DFT results

We ran r2SCAN meta-GGA on C3 N1 Nb4 (Fmm2) and found that its average DOS within approximately ±0.4 eV of the Fermi level is 0.622 states/eV per atom. We ran PET-OMat-S (machine-learned potential) on Co6PtNi (P-6m2) (-1% uniaxial strain along [11-20]) and found that its volume is 11 Å³/atom. When OsGa3 (P42/mnm) is calculated with r2SCAN meta-GGA, the volume is 18 Å³/atom. We ran PET-OMAD-S (machine-learned potential) on Hg2SSe (Cm) (+2.4% biaxial strain in the (001) plane) and found that its strain energy per atom is 5.695 meV per atom and its direction-averaged in-plane stress σ_ip (positive for tension) is 1.391 GPa.